| Formula | System | Functional | Remark | Result |
|---|---|---|---|---|
| (0001) face of 4H-SiC fully covered with OH, one on each surface Si atom | ordered monolayer of the aminosilane C10H17NSi (O-H* + R-SiMe2(NMe2) → O-SiMe2R* + HNMe2, R = phenyl) | optB88-vdW on rev-vdW-DF2 geometries | not checked against measurements; on the hexagonally stacked one of this polytype's two terraces; a small difference, which magnifies errors | differential reaction energy per molecule from 2.44 to 3.05 molecules/nm² (negative = favorable) -0.3 eV |
| bare Al(111) substrate | ordered monolayer of the alkyne C6H10 (R-C≡CH → RCC* + ½ H2, R = butyl) | rev-vdW-DF2 | not checked against measurements; a thicker slab binds a little more weakly; a small difference, which magnifies errors | differential reaction energy per molecule from 3.63 to 4.15 molecules/nm² (negative = favorable) -0.7 eV; differential reaction energy per molecule from 4.15 to 4.84 molecules/nm² (negative = favorable) -0.5 eV |
| bare NiAl(110) surface | ordered monolayer of the amine C6H7N (R-NH2 → RNH2*, R = phenyl) | BEEF-vdW on rev-vdW-DF2 geometries | not checked against measurements; a small difference, which magnifies errors | differential reaction energy per molecule from 3.46 to 4.33 molecules/nm² (negative = favorable) -0.1 eV |
| hydroxylated rutile SnO2(110), with 4.7 terminal OH and 4.7 bridging OH per nm² | ordered monolayer of the aminosilane C10H17NSi (O-H* + R-SiMe2(NMe2) → O-SiMe2R* + HNMe2, R = phenyl) | BEEF-vdW on rev-vdW-DF2 geometries | not checked against measurements; sensitive to the slab's thickness; a small difference, which magnifies errors | differential reaction energy per molecule from 2.33 to 3.11 molecules/nm² (negative = favorable) 2.1 eV |
| bare Cu2O(111) surface | ordered monolayer of the carboxylic acid C8H8O2 (R-COOH → RCOO* + H*, R = benzyl, H* on a surface anion) | r2SCAN+rVV10 on rev-vdW-DF2 geometries | not checked against measurements; a non-stoichiometric surface may be more stable; a small difference, which magnifies errors; at one density or more, not every molecule is bonded to the surface; at one density or more, protons moved, so the layer isn't quite the equation's product; at one density or more, includes a rearrangement of the surface | differential reaction energy per molecule from 3.23 to 4.84 molecules/nm² (negative = favorable) -1.4 eV |
| bare α-Al2O3(1-102) | ordered monolayer of the thiol C12H26S (R-SH → RS* + H*, R = dodecyl, H* on a surface anion) | BEEF-vdW on rev-vdW-DF2 geometries | not checked against measurements; a small difference, which magnifies errors | differential reaction energy per molecule from 2.74 to 4.11 molecules/nm² (negative = favorable) -1.7 eV |
| uncoated rutile-phase TiO2(110) | ordered monolayer of the thiol C11H25NS (R-SH → RS* + H*, R = 11-aminoundecyl, H* on a surface anion) | r2SCAN+rVV10 on rev-vdW-DF2 geometries | not checked against measurements; sensitive to the slab's thickness; a small difference, which magnifies errors; at one density or more, not every molecule is bonded to the surface; at one density or more, protons moved, so the layer isn't quite the equation's product | differential reaction energy per molecule from 3.49 to 5.23 molecules/nm² (negative = favorable) -1.2 eV |
| bare rutile GeO2(110) | ordered monolayer of the phosphonic acid C12H27O3P (R-PO(OH)2 → RPO3H* + H*, R = dodecyl, H* on a surface anion) | r2SCAN+rVV10 on rev-vdW-DF2 geometries | not checked against measurements; sensitive to the slab's thickness; a small difference, which magnifies errors; at one density or more, not every molecule is bonded to the surface; at one density or more, a proton has passed between the heads, so the equation gives their average form | differential reaction energy per molecule from 3.74 to 4.20 molecules/nm² (negative = favorable) -1.4 eV |